Simulation summary

Within r²SCAN, lithiowodginite (Ta₃LiO₈) is found to have a most intense Raman peak of 562 cm^-1, an area fraction of the most intense Raman line in per cent of 25, a scattering efficiency of the strongest Raman line of 370 ×10⁻⁹ per cm per sr, a total Raman scattering efficiency of 1500 ×10⁻⁹ per cm per sr and an average high-frequency dielectric constant ε∞ of 4.72.

Heusler PbPd₂Y was studied in r²SCAN, where its most intense Raman peak equals 54 cm^-1.